First-principles data

tetragonal Sc4Ni3Al16 (001) surface [P4/mmm, No. 123], NSP calculation / r2SCAN / surface energy per unit area 1.30 J m⁻²
Ti6AuIn [Pm-3], (100) surface / PBEsol / surface energy per unit area 2.04 J m⁻²
PtPb2 [I4/mcm], (211) surface / r2SCAN / surface energy per unit area 0.42 J m⁻²
orthorhombic KBa2O (041) surface [Cmme, No. 67] / r2SCAN+rVV10 / surface energy per unit area 0.23 J m⁻²
Ag2Au2In [C2/c], (20-1) surface / r2SCAN / surface energy per unit area 0.81 J m⁻²
orthorhombic V5B6 (111) surface [Cmmm, No. 65] / r2SCAN / surface energy per unit area 3.31 J m⁻²
monoclinic GaP3O9 (110) surface [Cc, No. 9] / r2SCAN (remark: may be polar) / surface energy per unit area 0.97 J m⁻²
orthorhombic NbVCr (010) surface [Imma, No. 74] / r2SCAN / surface energy per unit area 2.82 J m⁻²
hexagonal Tb2RhAl3 (11-22) surface [P6_3/mmc, No. 194] / r2SCAN / surface energy per unit area 1.39 J m⁻²
ErRhIn [P-62m], (11-21) surface / r2SCAN / surface energy per unit area 1.19 J m⁻²
orthorhombic UAl (100) surface [Pmma, No. 51] / r2SCAN / surface energy per unit area 1.27 J m⁻²
orthorhombic Au3AsTe4 (010) surface [Pmn2_1, No. 31] / r2SCAN+rVV10 / surface energy per unit area 0.18 J m⁻²